crystal, space group, case, theory, remark, relaxed cleavage energy (sum over both faces) [J/m^2]
Cu, Fm-3m, "cleavage through a sheet of Ga on Cu sites in the (100) plane, 3.92 Ga per nm² or 1 per 4 primitive cells of the plane, neutral cell, cut between atomic planes 1.79 Å apart", PBEsol on rescaled r2SCAN geometries, not checked against measurements, 3.37